B20 PtAl (P213), Cu substituting for Pt, 1 in 16
functional: PET-OMat-S (machine-learned potential)
ΔE_sub: 1.4 eV

CaPb₂SnTeS₃ (Pm)
functional: PBEsol
transverse wave speed cT in a polycrystalline solid: 2.009 km s⁻¹
ΘD (elastic): 222.8 K

zirconium chromium nitride (Zr₂CrN₃) (Immm)
functional: PBEsol
enthalpy of formation: -1.4 eV atom⁻¹

Hf₃ZrC₂N₂ (C2/m), (010) facet, 8.1 Å thick film
functional: r²SCAN
specific surface energy: 3.3 J/m^2

indium gallium sulfide (InGa₅S₆) (P3m1), indium-site germanium (GeIn), on 1 of 4 sublattice sites
functional: rVV10
ΔE_sub: 1.1 eV

GeAs₂Te₄ (R3̄m), germanium-site chlorine (ClGe), on 1 of 4 sublattice sites
functional: r2SCAN+rVV10
ΔE_sub: 0.1 eV

magnesium cadmium zinc sulfide (MgCd₃Zn₂S₆) (P31m)
functional: MACE-MPA-0+D3(BJ) (machine-learned potential)
Hill-averaged shear modulus GH: 18.34 GPa
E_Hill: 50.19 GPa
c11: 87.81 GPa
c12: 53.73 GPa
c13: 44.70 GPa
c33: 110.1 GPa

intermetallic Sr₂Sn₂Bi, (110) thin film, ca. 9 Å thick, in the ordered crystal's own setting, outermost Sn sites occupied by Cd
functional: TM
WF: 2.7 eV